optB88-vdW+SOC run on tetragonal Ga2CdCoSr (P4/mmm, #123) finished: average DOS within approximately ±0.2 eV of the Fermi level = 0.726 states/eV per atom